Calculated properties

Q: What does DFT-r2SCAN give for the (101̄0) hexagonal Sc₃PdPt₂In₃ surface [P6̄2m, #189] (In termination above Pt)?
A: The work function is 4.44 eV.